Computed values

Compound; Space group; System; Functional; Result
In2GaP3; Imm2; neutral gallium-site vacancy (V_Ga), 30-atom simulation cell; PBEsol; "calculated widest gap near the Fermi level 0.820 eV; calculated gap between filled and empty levels 0.000 eV"
ordered Al0.875In0.125N; P3m1; -; PBEsol; volume 11.0 Å³ per atom